DFT results

| crystal | symmetry | functional | average distance d_avg from Mo to the 10 nearest atoms [Å] |
|---|---|---|---|
| MoWGe2Si2 | Amm2 | r²SCAN | 2.660 |